DFT results

| crystal | symmetry | system | theory | remark | result |
|---|---|---|---|---|---|
| diamond cubic Si | Fd-3m | Al on Si's site next to interstitial Ni, in its lowest form at each charge | HSE | - | (0/-1) charge transition level above the VBM at -1.5% hydrostatic volume change 0.691 eV; (0/-1) charge transition level above the VBM at +1.5% hydrostatic volume change 0.736 eV; (0/-1) transition level above the valence band maximum under -2% biaxial (001) in-plane strain, for the lowest-energy orientation 0.624 eV; (0/-1) transition level above the valence band maximum under +2% biaxial (001) in-plane strain, for the lowest-energy orientation 0.600 eV; (0/-1) charge transition level above the VBM at -1% strain under uniaxial stress along [110], most favorable defect orientation 0.656 eV; (0/-1) charge transition level above the VBM at +1% strain under uniaxial stress along [110], most favorable defect orientation 0.687 eV |
| rutile TiO2 with 2 Ga for Ti and 1 W for Ti in 8 formula units | - | lowest arrangement found, stress-free, space group C2 | r2SCAN+rVV10 | not checked against measurements | average bond length dav of Ti 1.945 angstrom; minimum bond length around Ti 1.847 angstrom; effective number of neighbours coordinating titanium 5.7; max. Ti displacement from ideal site 0.14 angstrom; average bond length dav of W 1.908 angstrom; minimum bond length around W 1.852 angstrom |
| the reaction PF3* → PF2* + F* on Rh(211) | - | - | rev-vdW-DF2 | - | dTS(F-P), breaking bond 2.14 angstrom; magnitude of the TS imaginary frequency with the slab atoms held fixed 166 1/cm; net charge on the adsorbate at the saddle point (Bader partitioning) -0.34 e; ZPE(TS) − ZPE(reactant state) -0.04 eV |
| Cu | Fm-3m | cleavage along a (111) plane decorated with H interstitials, 6.03 H atoms/nm² (1 per 3 primitive surface cells), charge-neutral supercell, cleaved between atomic layers 2.06 Å apart | r²SCAN | - | decohesion energy without relaxation at a separation of 0.25 Å beyond the equilibrium interplanar spacing 0.252 J/m²; decohesion energy without relaxation at a separation of 0.45 Å beyond the equilibrium interplanar spacing 0.620 J/m²; decohesion energy without relaxation at a separation of 0.65 Å beyond the equilibrium interplanar spacing 0.995 J/m²; decohesion energy without relaxation at a separation of 0.9 Å beyond the equilibrium interplanar spacing 1.402 J/m²; decohesion energy without relaxation at a separation of 1.4 Å beyond the equilibrium interplanar spacing 1.955 J/m²; decohesion energy without relaxation at a separation of 2.2 Å beyond the equilibrium interplanar spacing 2.340 J/m² |
| I-exchanged Ge(111):H (one H per top Ge atom) with 7.2 H per nm² converted to I | - | in-plane supercell area: 1.25 nm2 | r2SCAN+rVV10 | from a provisional projection | baseline mean ICOHP per surviving Ge–Ge back bond, prior to modification, surface Ge that goes on to bond 1 added I -5.29 eV; back-bond strength as mean ICOHP after modification, intact Ge–Ge bonds of surface Ge bonded to 1 added I -5.23 eV |
| bare TiN(100) compared with a-Si3N4 terminated by 4.3 NH2 and 4.3 NH groups per nm² | - | initial uptake of bis(cyclopentadienyl)ruthenium after the inhibitor acetic acid (100 Pa; a full layer wherever it stays), partial pressure of the precursor: 10 Pa | transition-state theory on rev-vdW-DF2//r2SCAN+rVV10 (no better than guessing on published processes) | this method missed its lab check on sticking probabilities; first steps on ideal surfaces, not a film's selectivity; one patch of a glass that a learned potential made; the limits are for a further step that takes 1 s or no time; the slab has a lower form; this approach missed its lab check on selectivity; uptake on TiN(100) may be too low | lower limit of log10 of the uptake rate on TiN(100) over that on Si3N4 at 150 °C -8.5; lower limit of log10 of the uptake rate on TiN(100) over that on Si3N4 at 250 °C -9.0; lower limit of log10 of the uptake rate on TiN(100) over that on Si3N4 at 350 °C -7.4; upper limit of log10 of the uptake rate on TiN(100) over that on Si3N4 at 150 °C -4.1; upper limit of log10 of the uptake rate on TiN(100) over that on Si3N4 at 250 °C -3.1; upper limit of log10 of the uptake rate on TiN(100) over that on Si3N4 at 350 °C -2.5 |
| unimolecular gas-phase decomposition of SiF4(NH3) to SiF4 + NH3 | - | - | B2GP-PLYP-D3(BJ)//ωB97X-D3(BJ) | not checked against measurements | bond cleavage energy at 0 K 0.27 eV |
| aqueous-phase HF2⁻ attack cleaving the Hf–N linkage of the Hf(OH)3-NHHf(OH)3 cluster representing an oxidized hafnium nitride surface | - | 3 extra explicit H2O, [etchant] = 1 M, incoming ligand coordinates to the metal first | PBE0-D3(BJ)/SMD//B3LYP-D4 | this method missed its lab check; the metal has fewer neighbors than in many solids, so may react far more easily than its film; the metal may hold too few waters; ωB97M-V's barriers on metals are below measured ones; forms with a further bridge, which can be much lower, were left out | largest free energy barrier at 25 °C measured from the reactants or any preceding on- or off-pathway minimum 87.7 kJ/mol; per-bond log10 TST rate (rate in s⁻¹) for 1 M etchant at T = 25 °C -2.6 |
| the aqueous equilibrium [Pt(NH3)2(H2O)2]²⁺ + NH3 ⇌ [Pt(NH3)3(H2O)]²⁺ + H2O | - | - | ωB97M-V/SMD//B3LYP-D4 with 12 explicit outer waters | this method missed its lab check; the method's mean absolute error on like measurements is 1.8 log units | decadic logarithm of the complexation constant at 25 °C 9.2; standard Gibbs free energy of reaction at 25 °C -52.3 kJ/mol |
| isolated neutral As–La atom pair | - | lowest electronic state found, interaction energy divided by the bare nuclear Coulomb repulsion | scalar-relativistic r2SCAN | not checked against measurements; r2SCAN's free La atom has a configuration that isn't the lowest in CCSD(T) | screening function χ at an internuclear separation of 1.8 Å 0.000371; screening function χ at an internuclear separation of 2 Å -1.77e-05; screening function χ at an internuclear separation of 2.2 Å -0.000226 |
| gas-phase reaction Al(N(CH3)2)2(EtCp) → Al(cyclo[C(CH2CH2)CHCHCHCH])(N(CH3)2) + HN(CH3)2 | - | - | transition-state theory on CCSD(T)//PBE0-D3(BJ) with Lindemann falloff | the same calculation in ωB97M-V missed its lab check on main-group rates; a bond opens before this saddle, over an unknown barrier | log10 of an upper bound on the rate constant in s⁻¹ at 300 °C, in 100 Pa of N2 -2.0 |
| hydroxylated (101) surface of α-cristobalite SiO2, 4.9 OH nm⁻², all single silanols | - | reaction O-H* + YCp3 → O-Y(C5H5)2* + CpH (first ligand exchange), 1.63 nm² simulation cell | transition-state theory on r2SCAN+rVV10 | this method missed its lab check on barriers; the products lie above the transition state | base-10 logarithm of the rate constant (s⁻¹) at 100 °C, with the adsorbed state as the initial state 5.6; base-10 logarithm of the rate constant (s⁻¹) at 200 °C, with the adsorbed state as the initial state 7.1; base-10 logarithm of the rate constant (s⁻¹) at 300 °C, with the adsorbed state as the initial state 8.1; base-10 logarithm of the rate constant (s⁻¹) at 400 °C, with the adsorbed state as the initial state 8.8 |
| polar o-Hf0.5Zr0.5O2 co-doped on the cation sublattice with Ca (6.25%) and Nb (12.5%) | - | no applied stress, random alloy modelled by one Hf13Zr13Nb4Ca2O64 SQS, single-domain, axis convention: 1 the longest axis, 3 parallel to P on the fluorite-referenced branch | GGA-PBEsol | not checked against measurements | d33 -2.6 pm/V; d31 -3.6 pm/V; d32 -2.6 pm/V; d15 -2.3 pm/V; d24 11.3 pm/V; effective d33,f of a film clamped by its substrate, along c -4.59 pm/V |
| Nb replacing Ti at the 180° (110) DW in tetragonal-phase PbTiO3 | - | SrTiO3-clamped a and b axes, net charge +1 on the defect, crystal coordinates (0.5, 0.5, 0.5) in the non-polar parent cell, defect density on the wall 1 per 91 Å² | r2SCAN on r2SCAN+rVV10 geometries | not checked against measurements; uncorrected for its images' field, which can attract the wall | ΔE‡ of the domain-wall step through the defect, easier direction 0.311 eV; ΔE‡ of the domain-wall step through the defect, harder direction 0.313 eV; overall barrier to wall passage through the defect, lower-barrier direction 0.414 eV; Ea for domain-wall motion past the defect (overall, hard direction) 0.414 eV |
| In(acac)3 adsorbed on fluorinated bixbyite In2O3(111), with 10.1 F per nm² | - | coverage 0.56 per nm², intact | r2SCAN+rVV10 | partly dissociated, with a bond stretched by over 18%; one of several forms of this termination | energy cost of deforming the surface to its adsorbed geometry 1.32 eV; E_def(adsorbate) 2.89 eV; interaction energy of adsorbate and substrate frozen in their adsorbed geometries -6.75 eV; adsorption energy contribution from nonlocal vdW correlation -1.19 eV |
| CO on the (10-11) surface of ruthenium | - | - | rev-vdW-DF2 | this method missed its lab check on binding energies | adsorption free energy in the harmonic approximation at 200 °C and 10 Pa -1.04 eV; adsorption free energy in the harmonic approximation at 300 °C and 10 Pa -0.80 eV; adsorption free energy in the harmonic approximation at 400 °C and 10 Pa -0.57 eV |